[transition-state theory on rev-vdW-DF2//r2SCAN+rVV10] a-HfO2 with 6.7 F/nm², reaction Ru(tmm)(CO)3 → Ru(tmm)(CO)2* + CO (Ru(tmm)(CO)3 = tricarbonyl(trimethylenemethane)ruthenium) at a full inhibitor layer of butanethiol (bound by BuSH + F* → C4H9S* + HF; 4.2 per nm²), less one molecule per cell,, A = 1.19 nm², P = 10 Pa (remark: not checked against measurements; one patch of a glass that a learned potential made; the slab has a lower form; with estimated vibrations): log10 of the net rate per site in s⁻¹ at 150 °C, for this reaction in the absence of competing ones = -16.6, log10 of the net rate per site in s⁻¹ at 250 °C, for this reaction in the absence of competing ones = -13.6, log10 of the net rate per site in s⁻¹ at 350 °C, for this reaction in the absence of competing ones = -11.6
[transition-state theory on r2SCAN+rVV10] a-SiO2 with a surface OH coverage of 4.1 per nm², reaction [C8H17O3P]H* + MoO2Cl2 → [C8H17O3P]MoO2Cl* + HCl at a full inhibitor layer of octylphosphonic acid (bound by OctPO3H2 + OH* → PC8H18O3* + H2O; 4.1 per nm²), A = 1.45 nm², P = 10 Pa (remark: not checked against measurements; a chelated product may be lower; an unconfirmed saddle; one patch of a glass that a learned potential made; the separated products may be too high; the slab has a lower form; with estimated vibrations): log10 of the net rate per site in s⁻¹ at 250 °C, for this reaction in the absence of competing ones = -5.2, log10 of the net rate per site in s⁻¹ at 400 °C, for this reaction in the absence of competing ones = -3.7, log10 of the net rate per site in s⁻¹ at 550 °C, for this reaction in the absence of competing ones = -3.0